DFT results

GaIn3PAs3 (#8) | LAK (remark: doubtful: it includes the strain energy of another functional's geometry) | E_f: -0.4 eV/atom
CaTl2GeSe4 (#121), fixed CaTl2SiSe4 cell | HSE | calculated direct band gap: 1.349 eV
InAl2 (I4/mmm) | r²SCAN | c-axis resistivity–mean free path product: 6.521 10⁻¹⁶ Ω m²
Cd2PbSe2S2 (#42) | DFT-LDA | directionally averaged hole effective mass (harmonic mean): 0.303 m₀
VNi6Bi (#123), biaxial ε∥ = -2%, (001) plane | GGA-PBEsol (remark: doubtful: the average over energy may be far from the value at the Fermi level itself, and can even change the other way) | DOS within ~0.2 eV of EF: 0.793 states/eV per atom
RbNa2NbO4 (I-42m) | GGA-PBEsol | static dielectric constant: 7
InGaAs2 (#26) | r2SCAN+D3(BJ) (remark: doubtful: it includes the strain energy of another functional's geometry) | E_f: -0.4 eV/atom
Li3ReO4 (#121), at p = 5 GPa | HSE | volumetric strain: -7.637 %
FrBa2F5 (I4/mmm) | GGA-PBEsol | E_f: -3.4 eV/atom
CdRhNiIn (F-43m) | rMS-RPBEl | DOS within ~0.2 eV of EF: 0.617 states/eV per atom | mean carrier speed at the Fermi energy: 4.422 10⁵ m/s
CdZnSnSe4 (#82), biaxial ε∥ = -1%, (001) plane | r²SCAN (remark: without LO-TO splitting) | highest phonon wavenumber at q = 0 (without LO–TO splitting): 244 cm^-1
Mg2HfO4 (#12), biaxial ε∥ = -2.25%, (100) plane | HSE06+BSE | electron–hole binding energy of the lowest direct excitonic state: 0.585 eV | energy of the first bright exciton: 5.089 eV | RI at 589 nm (incl. excitons): 1.893
Hf2GaC (#160) | r²SCAN | atomic volume: 16 Å³/atom
InGa2P3 (I-4m2), +1.2% biaxial strain in the (001) plane | PET-OMat-S (machine-learned potential) | elastic strain energy: 2.102 meV atom⁻¹ | ⟨σ∥⟩ (tension positive): 1.223 GPa
KSnFI2 (#11) | HSE06+D3(BJ) | calculated bandgap: 3.2 eV
Ca4As2BrI (R-3m), on the lattice of Sr4As2BrI | r²SCAN (remark: without LO-TO splitting) | highest phonon wavenumber at q = 0 (without LO–TO splitting): 207 cm^-1